Calculations on CaAuSi (space group C2/m) with DFT (r2SCAN) yield a mean Bader charge on calcium atoms of 1.41 e, a mean Bader charge on gold atoms of -1.20 e and a mean Bader charge on silicon atoms of -0.21 e.
With DFT (r2SCAN), we obtain for Zn7GaAl4 (space group P-3m1) a mean Bader charge on zinc atoms of -0.28 e, a mean Bader charge on gallium atoms of -0.07 e and a mean Bader charge on aluminum atoms of 0.50 e.
With r2SCAN+rVV10, we obtain for Ba₈Rh₃S (space group R3̄m) a mean Bader charge on barium atoms of 0.87 e, a mean Bader charge on rhodium atoms of -1.74 e and a mean Bader charge on sulfur atoms of -1.47 e.
Calculations on CsGdMgTe₃ (space group Cmcm) with r2SCAN+rVV10 yield a mean Bader charge on cesium atoms of 0.79 e, a mean Bader charge on gadolinium atoms of 1.77 e, a mean Bader charge on magnesium atoms of 1.59 e and a mean Bader charge on tellurium atoms of -1.38 e.
Calculations on InNiRuSc (space group Pmmm) with DFT (r2SCAN) yield a mean Bader charge on scandium atoms of 1.52 e, a mean Bader charge on nickel atoms of -0.66 e, a mean Bader charge on ruthenium atoms of -1.05 e and a mean Bader charge on indium atoms of 0.18 e.
With DFT (r2SCAN), we obtain for O₁₂TiTl₂W₃ (space group C2) a mean Bader charge on thallium atoms of 0.87 e, a mean Bader charge on titanium atoms of 2.40 e, a mean Bader charge on tungsten atoms of 3.13 e and a mean Bader charge on oxygen atoms of -1.13 e.
Calculations on AuBi₈Pt₃ (space group R3̄) with r2SCAN+rVV10 yield a mean Bader charge on platinum atoms of -0.85 e, a mean Bader charge on gold atoms of -0.68 e and a mean Bader charge on bismuth atoms of 0.41 e.
Calculations on BrCl₄GaSn (space group C2/m) with r2SCAN+rVV10 yield a mean Bader charge on gallium atoms of 1.65 e, a mean Bader charge on tin atoms of 1.28 e, a mean Bader charge on bromine atoms of -0.53 e and a mean Bader charge on chlorine atoms of -0.60 e.
With DFT (r2SCAN), we obtain for RbSrF3 (space group P4/mbm) a mean Bader charge on rubidium atoms of 0.91 e, a mean Bader charge on strontium atoms of 1.70 e and a mean Bader charge on fluorine atoms of -0.87 e.
Calculations on P₄PdSi₄ (space group P1) with DFT (r2SCAN) yield a mean Bader charge on palladium atoms of -0.50 e, a mean Bader charge on silicon atoms of 1.64 e and a mean Bader charge on phosphorus atoms of -1.51 e.
With DFT (r2SCAN), we obtain for AlDy₂Ge₂ (space group P4/mbm) a mean Bader charge on dysprosium atoms of 1.39 e, a mean Bader charge on aluminum atoms of 0.58 e and a mean Bader charge on germanium atoms of -1.68 e.
With DFT (r2SCAN), we obtain for Y4Mg3Pd (space group P4/mmm) a mean Bader charge on yttrium atoms of 1.15 e, a mean Bader charge on magnesium atoms of -0.80 e and a mean Bader charge on palladium atoms of -2.20 e.
With DFT (r2SCAN), we obtain for Ga₃MgZn₂ (space group Cmmm) a mean Bader charge on magnesium atoms of 1.59 e, a mean Bader charge on zinc atoms of -0.13 e and a mean Bader charge on gallium atoms of -0.44 e.
With DFT (r2SCAN), we obtain for Co₈PtZr₃ (space group R3m) a mean Bader charge on zirconium atoms of 1.53 e, a mean Bader charge on cobalt atoms of -0.43 e and a mean Bader charge on platinum atoms of -1.17 e.
With DFT (r2SCAN), we obtain for Ba₂In₅Pd₄ (space group Fmmm) a mean Bader charge on barium atoms of 1.28 e, a mean Bader charge on palladium atoms of -0.88 e and a mean Bader charge on indium atoms of 0.19 e.
Calculations on Mn₃RuTi₄ (space group Pmmm) with DFT (r2SCAN) yield a mean Bader charge on titanium atoms of 1.19 e, a mean Bader charge on manganese atoms of -0.99 e and a mean Bader charge on ruthenium atoms of -1.77 e.
With DFT (r2SCAN), we obtain for AgCaInMg (space group F4̄3m) a mean Bader charge on calcium atoms of 1.31 e, a mean Bader charge on magnesium atoms of 1.43 e, a mean Bader charge on silver atoms of -1.23 e and a mean Bader charge on indium atoms of -1.51 e.
Calculations on AgAu₃In (space group P2₁/m) with DFT (r2SCAN) yield a mean Bader charge on silver atoms of 0.19 e, a mean Bader charge on gold atoms of -0.33 e and a mean Bader charge on indium atoms of 0.78 e.
With DFT (r2SCAN), we obtain for Ag₃Mg₂Zn₄ (space group C2/m) a mean Bader charge on magnesium atoms of 1.57 e, a mean Bader charge on silver atoms of -0.74 e and a mean Bader charge on zinc atoms of -0.23 e.
Calculations on AuLaOTe (space group Cmme) with DFT (r2SCAN) yield a mean Bader charge on lanthanum atoms of 2.02 e, a mean Bader charge on gold atoms of -0.10 e, a mean Bader charge on oxygen atoms of -1.36 e and a mean Bader charge on tellurium atoms of -0.56 e.
With r2SCAN+rVV10, we obtain for NS₃Sb₃ (space group P6₃/m) a mean Bader charge on antimony atoms of 1.43 e, a mean Bader charge on nitrogen atoms of -1.54 e and a mean Bader charge on sulfur atoms of -0.91 e.
Calculations on P₂PtS₆ (space group R3) with r2SCAN+rVV10 yield a mean Bader charge on platinum atoms of 0.53 e, a mean Bader charge on phosphorus atoms of 1.24 e and a mean Bader charge on sulfur atoms of -0.50 e.
With DFT (r2SCAN), we obtain for Mg₆Sc₅Zr (space group Cmmm) a mean Bader charge on scandium atoms of 0.95 e, a mean Bader charge on magnesium atoms of -0.17 e and a mean Bader charge on zirconium atoms of -3.70 e.
Calculations on ordered Sr₀.₅Ca₀.₅AgI₃ (space group R3̄) with r2SCAN+rVV10 yield a mean Bader charge on silver atoms of 0.37 e, a mean Bader charge on strontium atoms of 1.55 e, a mean Bader charge on calcium atoms of 1.53 e and a mean Bader charge on iodine atoms of -0.64 e.